Calculated properties

[DD-r²SCANH] BeZnSe2 (Pmn21): computed band gap = 3.8 eV
[HISS+SOC] cubic Ga1 Nb6 Pt1 (No. 200), cell parameters taken from Mo₆PtGa: computed band gap = 0.0 eV